{"compound": "Al2O3 (alumina)", "space_group": "R-3c", "system": "1/3[01-1-1](01-12) slip, interplanar spacing 1.35 Å at the slip plane", "method": "PBEsol on r2SCAN geometries", "remark": "not checked against measurements", "γ_usf with in-plane atomic positions held fixed and relaxation along the plane normal [mJ/m²]": 4261}
{"compound": "gaseous GeF2", "method": "PBE0-D3(BJ)", "electric dipole moment [D]": 2.60, "energy of the highest-lying occupied molecular orbital [eV]": -9.11, "calculated ΔE_HOMO-LUMO [eV]": 6.49, "zero-point energy (ZPE) [kJ/mol]": 9.6, "standard molar entropy at 298 K [J/(mol K)]": 271, "calculated harmonic wavenumber of the strongest IR absorption band [cm^-1]": 658}
{"compound": "gas-phase reaction Co(CO)2(NO)(NH3) → Co(CO)2(NO) + NH3", "method": "a collision-limit estimate on ωB97M-V//PBE0-D3(BJ)", "remark": "not checked against measurements; spin-contaminated", "common logarithm of an upper bound on the high-pressure-limit rate constant in s⁻¹ at 200 °C": 7.6, "common logarithm of an upper bound on the high-pressure-limit rate constant in s⁻¹ at 300 °C": 9.4, "common logarithm of an upper bound on the high-pressure-limit rate constant in s⁻¹ at 400 °C": 10.5}
{"compound": "polar dissociation of an isolated InBr3(C2H4) molecule to InBr2(C2H4)⁺ and Br⁻ by electron impact", "method": "ωB97M-V//ωB97X-D3(BJ)", "remark": "not checked against measurements", "thermochemical threshold at 0 K [eV]": 7.08}
{"compound": "amorphous Ga-Zn-O with Ga:Zn = 1:5", "system": "O atom (bonded to 4 Zn at 2.00 to 2.07 Å), pristine structure from quench run 1", "method": "LAK on r2SCAN geometries", "remark": "such values missed their lab check; a learned potential made the glass", "¹⁷O quadrupolar coupling constant C_Q [MHz]": -3.67}
{"compound": "IrSi (iridium monosilicide)", "space_group": "Pnma", "system": "(001) slab, outer planes as cut: Si/Si/Ir/Ir at depths of 0.0/0.8/1.7/2.3 Å, axes: 5.6 × 3.3 × 6.3 Å", "method": "rev-vdW-DF2", "remark": "not checked against measurements", "surface energy (at mid-range chemical potentials) [J m⁻²]": 2.46, "surface energy (Si-poor limit) [J m⁻²]": 2.79, "surface energy (Si-rich limit) [J m⁻²]": 2.13}
{"compound": "clean Mo(110) surface", "system": "C atom (bonded to H, N and 2 C; one of 2 alike) of intact adsorbed SiH3(NiPr2), 0.89 nm⁻² coverage", "method": "RPBE ΔSCF on r2SCAN+rVV10 geometries", "remark": "its lab check passed, but had no case like this; at best metastable, as a reacted form is lower", "C 1s binding energy (referenced to the Fermi level, calibrated to one measured line) [eV]": 285.76}
{"compound": "gaseous ZrF4(OMe2)⁻", "system": "doublet, anion of: (dimethyl ether)tetrafluorozirconium", "method": "ωB97X-D3(BJ)", "remark": "the ion is at best metastable", "Zr Hirshfeld charge [e]": 0.43, "lowest Hirshfeld partial charge on any F atom [e]": -0.37, "highest q_Hirshfeld among the F atoms [e]": -0.36, "Hirshfeld charge on the dimethyl ether ligand [e]": 0.02, "unpaired spin population on zirconium from Hirshfeld analysis": 0.87, "lowest Hirshfeld spin population (N_α − N_β) on one F atom": 0.02}
{"compound": "Hf(NMe2)4 adsorbed on bare monoclinic ZrO2(-111)", "system": "coverage 0.75 per nm², intact", "method": "RPBE-D3//r2SCAN+rVV10", "remark": "not checked against measurements", "E_ad (negative values indicate attraction to the surface) [eV]": -2.98}
{"compound": "amorphous 5:1:3 indium-gallium-zinc oxide", "system": "O atom (bonded to 2 In, 1 Ga and 1 Zn; 3.87 Å from the defect) at interstitial H (charge +1; as a hydroxyl; nearest metals Zn at 2.3 Å, In at 2.6 Å, In at 2.7 Å, In at 2.7 Å and Zn at 3.0 Å)", "method": "r2SCAN", "remark": "such values missed their lab check; a learned potential made the glass", "¹⁷O quadrupolar coupling constant C_Q [MHz]": 1.14, "η (EFG)": 0.21}
{"compound": "amorphous SiO2 with 4.1 OH per 100 Å² of surface", "system": "HfI4 adsorbed, lateral cell area 1.45 nm², under 10 Pa of gas", "method": "transition-state theory on HSE06-D3(BJ)//r2SCAN+rVV10", "remark": "not checked against measurements; one patch of a glass that a learned potential made; the reference surface relaxed to a lower form; the slab has a lower form", "common logarithm of the fraction of sites occupied by the intact molecule at equilibrium at 250 °C, disregarding reactions": -0.1}
{"compound": "gas-phase reaction SiHMe(OEt)2 → SiH(OEt)2 + Me", "method": "a collision-limit estimate on ωB97M(2)//PBE0-D3(BJ)", "remark": "not checked against measurements", "common logarithm of an upper bound on the high-pressure-limit rate constant in s⁻¹ at 200 °C": -25.6, "common logarithm of an upper bound on the high-pressure-limit rate constant in s⁻¹ at 300 °C": -17.8, "common logarithm of an upper bound on the high-pressure-limit rate constant in s⁻¹ at 400 °C": -12.4}